{"formula": "MnFe3Pt2Ni2", "sg": "Pmmm", "case": "Cu substituting for Pt, 1 in 8", "xc": "PBEsol", "substitution energy [eV]": 0.85}
{"formula": "LiCoAs", "sg": "P4/nmm", "case": "(001) surface, 12.3 Å film", "xc": "PBE", "density of states within about 0.2 eV of the Fermi level [states/eV per atom]": 0.801}